Computed values

orthorhombic P2 S6 Sc1 Tl1 (Fdd2) was studied in r2SCAN+rVV10, where its number of electrons in occupied 6s states per Tl atom equals 2.0, its occupied Tl 6s band centre relative to the VBM equals -3.47 eV, its number of electrons in occupied 6p states per Tl atom equals 0.9, its number of electrons in occupied 3d states per Sc atom equals 1.6, its number of electrons in occupied 3p states per P atom equals 2.9 and its number of electrons in occupied 3p states per S atom equals 4.5.
Within r2SCAN, tetragonal Ag1 Al4 In3 Sr2 (P4̄m2) is found to have a number of electrons in occupied 4d states per Ag atom of 9.8, an occupied Ag 4d band centre relative to E_F of -5.20 eV, a number of electrons in occupied 5s states per In atom of 1.1, an occupied In 5s band centre relative to E_F of -6.31 eV, a number of electrons in occupied 5p states per In atom of 2.5 and an occupied In 5p band centre relative to E_F of -2.91 eV.